gas-phase oxidative-addition pathway from MoI4 + CH3OH to MoH(CH3O)I4; CCSD(T)//ωB97X-D3(BJ) (remark: the same calculation in ωB97M-V missed its lab check on transition metals' reaction enthalpies); H(products) − H(reactants) at 298 K 60.1 kJ mol⁻¹
clean Mo(110), Br atom (bonded to 3 Mo of the surface; one of 3 alike) of reacted SiBr4 (split into BrSi (on Mo) and 3 × Br (on Mo)), surface coverage 0.89 nm⁻²; RPBE ΔSCF on r²SCAN+rVV10 geometries (remark: not checked against measurements; other products may be lower); BE(Br 3d5/2) + Φ(adsorbate-free surface) − BE(Br 3d5/2, Br bonded to Si in SiBr4 gas) -2.27 eV
gas-phase ligand exchange TaH3Cp2 + SiH3N(CH3)2 → TaH2(N(CH3)2)Cp2 + SiH4; transition-state theory with Eckart tunneling on PW6B95-D3(BJ)//ωB97X-D3(BJ) (remark: not checked against measurements); log10 k at 100 °C (high-pressure limit, k in cm³ molecule⁻¹ s⁻¹) -32.9; log10 k at 200 °C (high-pressure limit, k in cm³ molecule⁻¹ s⁻¹) -29.4; log10 k at 300 °C (high-pressure limit, k in cm³ molecule⁻¹ s⁻¹) -27.2; log10 k at 400 °C (high-pressure limit, k in cm³ molecule⁻¹ s⁻¹) -25.5
B-doped silica glass with B/Si = 4/15 (simulated as Si30B8O72), one H2O molecule, at one cell's bottleneck, in a ring of 8 Si, 2 B and 10 O atoms, centred 2.21 Å from the nearest atom of the undisturbed glass, closest contact H to O 1.86 Å, at the transition state; r²SCAN+rVV10 (remark: the glass is a bond-switching model; a lower path may be missing); harmonic wavenumber ν̃ of the 7th highest guest mode in a rigid glass matrix 270 cm⁻¹; harmonic wavenumber ν̃ of the 8th highest guest mode in a rigid glass matrix 220 cm⁻¹
ordered Hf0.5Zr0.5O2 (Pc, no. 7), (La_Zr–Al_Hf) defect complex, polar orthorhombic phase, Hf and Zr in alternate (001) planes, charge -1, spin 1/2, about C1 symmetry, nucleus: Al with 5 O at 1.84 to 1.98 Å, part of the defect, 1.87 Å from the atom with the most spin; PBEsol on HSE06 geometries (remark: this charge is never the stable one); aluminum-27 nuclear quadrupole coupling eQV_zz/h 3.17 MHz; spin-up minus spin-down electron count in the atom's Voronoi cell -0.003 electrons
a 6-atom Mn cluster on bare β-Si3N4(0001), unreacted with the surface; HSE06+D3(BJ)//r²SCAN+rVV10 (remark: the same calculation in r2SCAN+rVV10 missed its lab check; an atom lies within the surface; the program warned about an electronic state; the surface is metastable, as it has a lower form; the flat form isn't level); energy change on going from the flat-lying to the heaped or upright form 0.62 eV
Si(100) slab with I surface coverage of 8.5 atoms per square nanometre, built from the bare p(2×2) surface with buckled dimers, removal of one surface atom as SiI3(g), cell area 1.18 nm²; r²SCAN+rVV10 (remark: not checked against measurements; a rebuilt layer, which a real surface needn't reach; an upper bound); E_rem, lowest value among the sites found, any ligands sourced from the surface 1.50 eV
gaseous In(O)Me, name: methyloxoindium; G0W0@ωB97X-D3(BJ)//ωB97X-D3(BJ) (remark: not checked against measurements); E_B of occupied level 8 (numbered from the HOMO, degenerate levels grouped) 27.1 eV
m-hafnium oxide, (Al_Hf–Al_Hf) defect complex, overall spin moment 1 μB when the defect charge is -1, 0 μB when it is -2, metastable arrangement when it is -2; DD-r²SCAN (remark: one charge is never the lowest (negative U)); E(-/2-) - E_VBM 1.77 eV; E_CBM - E(-/2-) 4.81 eV
bare GaN (10-10) substrate, Cl atom (bonded to Cl) of intact adsorbed Cl2, surface coverage 1.01 nm⁻²; r²SCAN on r²SCAN+rVV10 geometries (remark: at best metastable, as a reacted form is lower); ground-state partial charge on Cl from Bader analysis -0.24 e
Cu at the grain boundary of a Σ5 (001) twist bicrystal of fcc Ir, occupying Ir lattice sites, 2.71 solutes per nm²; LAK + Landauer transport (remark: the same calculation in r2SCAN missed its lab check on pure metals' clean boundaries; may not be converged); increase in resistance-area product over the clean boundary 0.155 fΩ m²; AR 0.779 fΩ m²; mean electron reflection probability 60.8 %; Landauer conductance per unit cross-sectional area 0.7808 ×10¹⁵ S/m²
a-SiOₓ, x = 1.75, with a single La interstitial, Fermi energy at midgap; DD-PBE0 on r²SCAN geometries (remark: not checked against measurements; the glass is a bond-switching model); energetically favored charge state 1 e
wurtzite aluminum nitride (P63mc, no. 186), P_Al center, overall spin moment 1 μB when the defect charge is +1, 0 μB when it is 0, metastable arrangement when it is 0; HISS (remark: one charge is never the lowest (negative U); such values missed their lab check); structural relaxation energy of the q = +1 state from the atomic positions of the q = 0 state 2.15 eV; structural relaxation energy of the q = 0 state from the atomic positions of the q = +1 state 2.53 eV
V_O with added N near the a-SiO2/a-InGaZnO4 interface, a-InGaZnO4 side of interface 1, d = 0.8 Å; DFT-r2SCAN (remark: one site in one model; shallow levels aren't counted; includes a wider rearrangement of the stack; a more oxidized form may be more stable); equilibrium trap charge state with E_F at E_v of a-InGaZnO4 5 e
missing O atom near the interface of noncrystalline Al2O3 with the β-Ga2O3(-201) surface, z = 3.4 Å into a-Al2O3 (z = 0 at interface 1), bonding neighbors: 3 Al; DFT-r2SCAN (remark: one site in one model; one charge is only metastable; a lower structure may be missing; the same calculation in HSE06 missed its lab check); (+2/+1) trap energy level above the β-Ga2O3 valence band (E_T − E_V) 3.52 eV; (+2/0) trap energy level above the β-Ga2O3 valence band (E_T − E_V) 3.19 eV
O-vacancy defect with NH added, near the a-HfO2/a-InGaZn4O7 heterointerface, a-InGaZn4O7 side of interface 1, d = 0.6 Å; DFT-r2SCAN (remark: one site in one model; a metastable level in HSE06; the glass itself may hold the carrier; the passivant doesn't stay bonded at the defect; includes a wider rearrangement of the stack; an unsure charge correction; its depth differs with its charge; the same calculation in HSE06 missed its lab check); thermodynamic charge-state transition energy (+6/+5) measured from the valence band top of amorphous InGaZn4O7 1.20 eV
shorted metal-ferroelectric-metal structure of Pca2_1 Hf0.5Zr0.5O2(001) with Mo(110) as top and bottom electrodes, 8 cation planes thick, ordered alloy, bcc Mo strained to fit the film, abrupt single-domain model, polarization counted from cubic fluorite, with W in place of all the outermost cations and 1 O added for each outermost cation at its top interface, polarized away from the top interface; PBEsol on r²SCAN+rVV10 geometries (remark: not checked against measurements; the film became distorted at an interface); ΔΦ_Bn (top interface, vs. stoichiometric interface) 0.77 eV
α-cristobalite SiO2(101) with 4.9 single silanols per nm², surface O atom (bonded to H and Si, and to V of the adsorbate; level with the adsorbate-free surface's top heavy atom) beside the adsorbed product of the step O-VO(OiPr)2* + H → O-VO(OiPr)* + iPrOH (earlier: VO(OiPr)3 binds at O-H and loses OiPr as iPrOH), coverage 0.61 per nm²; r²SCAN on r²SCAN+rVV10 geometries (remark: the product may have lower forms); ground-state partial charge on O from Bader analysis -1.46 e; Bader charge on core-ionised O, counting the hole's positive charge -0.94 e
TiO2:Sc,Sb (rutile, 1 Sc_Ti + 1 Sb_Ti in 16 f.u.), lowest arrangement found, stress-free, space group Fmmm, the ideal rutile cell's axes a ≤ b, single domain at 0 K and fixed strain; DFT (LDA) (remark: the same calculation in r2SCAN+rVV10 missed its lab check; functionals disagree on whether it's polar; undoped rutile TiO2 comes out much too soft); differential permittivity along b averaged over fields from −1 to +1 MV/cm 182; b-axis polarisation at 1 MV/cm relative to zero field 16.05 μC/cm2; energy storage density at 1 MV/cm along b 6.07 J/cm³
ZrO2(-111) (monoclinic, hydroxylated, bridging OH at 4.5 nm⁻²), F atom (bonded to Cl) of intact adsorbed ClF3, surface coverage 0.75 nm⁻²; PBEsol ΔSCF on r²SCAN+rVV10 geometries (remark: not checked against measurements; at best metastable, as a reacted form is lower; less sure, as electrons probably drifted into a level that the hole pulls down); F 1s XPS peak shift on the binding-energy scale (zero at F bonded to Cl in gas-phase ClF3, with its heavy neighbor 1.61 Å away) -5.91 eV
pristine (1-102) face of the α polymorph of Al2O3, ordered monolayer of the phosphonic acid C18H39O3P (R-PO(OH)2 → RPO3H* + H*, R = octadecyl, H* on a surface anion); r²SCAN+rVV10 on rev-vdW-DF2 geometries (remark: not checked against measurements; a small difference, which magnifies errors; at one density or more, protons moved, so the layer isn't quite the equation's product); grafting energy per additional molecule between grafting densities of 2.74 and 4.11 nm⁻² (negative = favourable) -6.3 eV
niobium trialuminide (I4/mmm, no. 139), D022, uniaxial [001] tension under a fixed hydrostatic tension of 2 GPa, all other stress components relaxed, stress and strain taken as increments from the hydrostatic state; DFT-PBEsol; true axial stress σ_t under 1% tensile strain 2.53 GPa; true axial stress σ_t under 2.5% tensile strain 6.13 GPa; true axial stress σ_t under 5% tensile strain 11.6 GPa; true axial stress σ_t under 7.5% tensile strain 16.3 GPa; true axial stress σ_t under 10% tensile strain 20.2 GPa; true axial stress σ_t under 12.5% tensile strain 23.4 GPa
indium zinc oxide (amorphous, 2 In per 1 Zn), O atom (neighbours Zn at 2.01 Å (which has 4 O), In at 2.03 Å (4 O), In at 2.17 Å (6 O), In at 2.23 Å (6 O); 3.92 Å from the defect) at an O vacancy (charge +2; the missing O was bonded to 3 In and 1 Zn; nearest metals In at 2.3 Å, Zn at 2.4 Å, In at 2.7 Å, In at 2.8 Å and In at 3.0 Å), convolved with a 1 eV broadening function, energies calibrated on the observed peak of ZnO; r²SCAN with half a core hole (remark: such values missed their lab check; a learned potential made the glass; includes a lasting rearrangement of the glass); oxygen K-edge photoabsorption onset (defined by σ reaching 0.25 Mb) 531.43 eV; O K-edge absorption centroid position in the 528–548 eV window 538.49 eV; X-ray absorption peak energy E_p (O K edge, 1st of 3 peaks) 534.7 eV; O K-edge absorption peak energy (2nd of 3 peaks) 537.5 eV; O K-edge XANES peak position (peak 3 of 3) 540.9 eV
reaction SiH3Cl* → SiH3* + Cl* on Si-terminated CoSi2(111) precovered with 1.3 iPr-amd per nm², 1.49 nm² cell, iPr-amd: N,N'-diisopropylacetamidinate; harmonic transition-state theory on r²SCAN+rVV10//rev-vdW-DF2 (remark: the same calculation in rev-vdW-DF2 missed its lab check on clean surfaces' barriers); log10 of the forward rate constant in s⁻¹ at 200 °C 3.9; log10 of the forward rate constant in s⁻¹ at 300 °C 5.3; log10 of the forward rate constant in s⁻¹ at 400 °C 6.3; log10(k_rev/s⁻¹) at 300 °C, per site at unit coverages -2.4; log10 of the reactive sticking probability at 300 °C, assuming no blocking by the layer -7.1